orthorhombic zirconium cobalt trihydride in Cmcm; r2SCAN; shear modulus: 84 GPa; Young's modulus: 212 GPa
orthorhombic Ni₂La₃Si₂ in Immm; r2SCAN; shear modulus: 24 GPa; Young's modulus: 65 GPa
orthorhombic ULiO₃Br in Imma; r2SCAN+D4; shear modulus: 16 GPa; Young's modulus: 42 GPa
GaTaF6 in Ia-3; r2SCAN; shear modulus: 8 GPa; Young's modulus: 21 GPa
hexagonal Al₉Th₆CsSi₇As₂ in P6̄m2; r2SCAN; shear modulus: 40 GPa; Young's modulus: 103 GPa
CsLa3Ni8Ge8 in P2/c; r2SCAN; shear modulus: 30 GPa; Young's modulus: 79 GPa
Zn19Hf20N40 in Cm; r2SCAN; shear modulus: 85 GPa; Young's modulus: 220 GPa
triclinic In₁₅Ba₂₄SbP₃₂ in P1; r2SCAN; shear modulus: 22 GPa; Young's modulus: 55 GPa
monoclinic Ag₂CaO₄ in C2/c; r2SCAN; shear modulus: 27 GPa; Young's modulus: 72 GPa
orthorhombic Tc₃Ge₂As in P2₁2₁2₁; r2SCAN+rVV10; shear modulus: 63 GPa; Young's modulus: 171 GPa
trigonal Sn₂BaTeSe₂ in P3̄m1; r2SCAN+rVV10; shear modulus: 25 GPa; Young's modulus: 64 GPa
monoclinic HgF₂·H₂O in P2₁/m; r2SCAN+rVV10; shear modulus: 15 GPa; Young's modulus: 41 GPa
orthorhombic AlNiBO₄ in Pnma; r2SCAN+U; shear modulus: 123 GPa; Young's modulus: 308 GPa
rhombohedral InScTe₂ in R3̄m; r2SCAN; shear modulus: 23 GPa; Young's modulus: 56 GPa
orthorhombic InIrSm in Pnma; r2SCAN; shear modulus: 32 GPa; Young's modulus: 88 GPa
L10 GaMn; r2SCAN; shear modulus: 69 GPa; Young's modulus: 168 GPa
cubic Pd₉Rh₃Y₄ in Pm3̄m; r2SCAN; shear modulus: 57 GPa; Young's modulus: 151 GPa
ScCu14Al in P4/mmm; r2SCAN; shear modulus: 53 GPa; Young's modulus: 143 GPa
hexagonal Tc₃C₂ in P6̄m2; r2SCAN; shear modulus: 232 GPa; Young's modulus: 577 GPa
orthorhombic Ni₃Ca₄O₁₀ in Pbca; r2SCAN; shear modulus: 62 GPa; Young's modulus: 160 GPa
Nb2FeNiSi2 in Pmc21; r2SCAN; shear modulus: 109 GPa; Young's modulus: 275 GPa
hexagonal MoMgN₂ in P6̄m2; r2SCAN; shear modulus: 193 GPa; Young's modulus: 465 GPa
orthorhombic Cu₂CaO₄ in Fmmm; r2SCAN; shear modulus: 33 GPa; Young's modulus: 88 GPa
rhombohedral Pt₂W₂C in R3̄m; r2SCAN; shear modulus: 94 GPa; Young's modulus: 254 GPa
hexagonal PtRhAs in P6̄2m; r2SCAN; shear modulus: 37 GPa; Young's modulus: 103 GPa
cubic FeHfSb in F4̄3m; r2SCAN; shear modulus: 75 GPa; Young's modulus: 187 GPa
thortveitite-type cadmium pyrovanadate; r2SCAN; shear modulus: 30 GPa; Young's modulus: 81 GPa
monoclinic Ir₃LaO₆ in C2/m; r2SCAN; shear modulus: 70 GPa; Young's modulus: 181 GPa
tetragonal IrCo₅Ta₂ in P4/mmm; r2SCAN; shear modulus: 115 GPa; Young's modulus: 301 GPa
trigonal Cd₂TaHf₃B₆ in P3m1; r2SCAN; shear modulus: 95 GPa; Young's modulus: 241 GPa
hexagonal ZrSc₃N in P6₃/mmc; r2SCAN; shear modulus: 51 GPa; Young's modulus: 129 GPa
rhombohedral Zr₆CO in R32; r2SCAN; shear modulus: 60 GPa; Young's modulus: 155 GPa